Calculations on an ordered monolayer of the thiol C12H10S (R-SH → RS* + H*, R = biphenyl-4-yl, H* on a surface anion) on bare α-Al2O3(0001) slab (2.56 molecules/nm², 1 per cell) with optB88-vdW on rev-vdW-DF2 geometries (remark: this kind of calculation missed its lab check; such changes were mostly too negative) yield a work function shift relative to the uncoated surface, from the vacuum potential step in the absence of band bending of -0.57 eV.
With BEEF-vdW on rev-vdW-DF2 geometries, we obtain for an ordered monolayer of the thiol C18H38S (R-SH → RS* + ½ H2, R = octadecyl) on pristine Cu(100) (3.94 molecules/nm², 1 per cell) (remark: this kind of calculation missed its lab check; without the metal adatoms that real thiolates bind; such changes were mostly too negative) a ΔWF upon coating of -1.37 eV.
Calculations on an ordered monolayer of the phosphonic acid C11H25O4P (R-PO(OH)2 → RPO3H* + H*, R = 11-hydroxyundecyl, H* on a surface anion) on pristine m-HfO2(-111) (2.29 molecules/nm², 1 per cell) with BEEF-vdW on rev-vdW-DF2 geometries (remark: this kind of calculation missed its lab check; such changes were mostly too negative; protons moved, so the layer isn't quite the equation's product) yield a work function shift relative to the uncoated surface, from the vacuum potential step in the absence of band bending of -1.23 eV.
With rev-vdW-DF2, we obtain for an ordered monolayer of the thiol C4H10S (R-SH → RS* + ½ H2, R = butyl) on bare TiN(100) (3.2 molecules per nm², 2 per cell) (remark: this kind of calculation missed its lab check; such changes were mostly too negative) a ΔWF upon coating of 0.77 eV.
Calculations on an ordered monolayer of the phosphonic acid C11H25O4P (R-PO(OH)2 → RPO3H* + H*, R = 11-hydroxyundecyl, H* on a surface anion) on clean (101) facet of anatase-phase TiO2 (5.17 molecules/nm², 2 per cell) with BEEF-vdW on rev-vdW-DF2 geometries (remark: this kind of calculation missed its lab check; such changes were mostly too negative; protons moved, so the layer isn't quite the equation's product) yield a work function shift relative to the uncoated surface, from the vacuum potential step in the absence of band bending of -0.75 eV.
Calculations on an ordered monolayer of the phosphonic acid C12H27O3P (R-PO(OH)2 → RPO3* + H2, R = dodecyl) on pristine Mo(110) (4.77 molecules/nm², 1 per cell) with optB88-vdW on rev-vdW-DF2 geometries (remark: this kind of calculation missed its lab check; such changes were mostly too negative; noisy by about 0.05 eV) yield a ΔWF upon coating of -1.25 eV.
With BEEF-vdW on rev-vdW-DF2 geometries, we obtain for an ordered monolayer of the amine C8H19N (R-NH2 → RNH2*, R = octyl) on pristine W(110) (4.72 molecules/nm², 1 per cell) (remark: this kind of calculation missed its lab check; such changes were mostly too negative) a ΔWF upon coating of -2.89 eV.
Calculations on an ordered monolayer of the thiol C6H5F9S (R-SH → RS* + H*, R = 1H,1H,2H,2H-perfluorohexyl, H* on a surface anion) on pristine Cu2O(111) (1.61 molecules/nm², 1 per cell) with rev-vdW-DF2 (remark: this kind of calculation missed its lab check; such changes were mostly too negative; a non-stoichiometric surface may be more stable; includes a rearrangement of the surface) yield a work function shift relative to the uncoated surface, from the vacuum potential step in the absence of band bending of -1.05 eV.
Calculations on an ordered monolayer of the thiol C11H24OS (R-SH → RS* + ½ H2, R = 11-hydroxyundecyl) on pristine Co(0001) (3.81 molecules/nm², 1 per cell) with r²SCAN+rVV10 on rev-vdW-DF2 geometries (remark: this kind of calculation missed its lab check; such changes were mostly too negative) yield a ΔWF upon coating of -2.80 eV.
Calculations on an ordered monolayer of the alkene C13H26 (Si-H* + R-CH=CH2 → Si-CH2CH2R*, R = undecyl) on H–Si(111) (one H on each surface Si) (5.21 molecules/nm², 2 per cell) with r²SCAN+rVV10 on rev-vdW-DF2 geometries (remark: this kind of calculation missed its lab check; such changes were mostly too negative) yield a work function shift relative to the uncoated surface, from the vacuum potential step in the absence of band bending of -0.82 eV.
With r²SCAN+rVV10 on rev-vdW-DF2 geometries, we obtain for an ordered monolayer of the carboxylic acid C9H18O2 (R-COOH → RCOO* + H*, R = octyl, H* on a surface anion) on pristine m-ZrO2(-111) (4.51 molecules/nm², 2 per cell) (remark: this kind of calculation missed its lab check; such changes were mostly too negative) a work function shift relative to the uncoated surface, from the vacuum potential step in the absence of band bending of -1.33 eV.
Calculations on an ordered monolayer of the alkene C8H8 (Ge-H* + R-CH=CH2 → Ge-CH2CH2R*, R = phenyl) on hydrogen-terminated germanium (100) 2×1 surface with one hydrogen atom on every dimer atom (3.13 molecules/nm², 2 per cell) with optB88-vdW on rev-vdW-DF2 geometries (remark: this kind of calculation missed its lab check; such changes were mostly too negative) yield a work function shift relative to the uncoated surface, from the vacuum potential step in the absence of band bending of -0.52 eV.